Computed values

| compound | space group | system | method | remark | lowest zone-centre optic mode frequency (negative when imaginary) [1/cm] |
|---|---|---|---|---|---|
| MgCo2O3 | No. 156 | - | CHGNet 0.3.0 (machine-learned potential) | not the ground state | 63.43 |
| PdPtSe2S2 | - | freestanding sheet, uniaxial ε = +2.25% along the shortest lattice translation | optB88-vdW | - | 88.28 |